Simulation summary

monoclinic HfSe$_{3}$(001)/rhombohedral MnTiO$_{3}$(10$\bar{1}$4) interface by r2SCAN+rVV10 with HSE06 band edges => hole barrier from the film into the substrate 0.319 eV, electron barrier from the substrate into the film -2.21 eV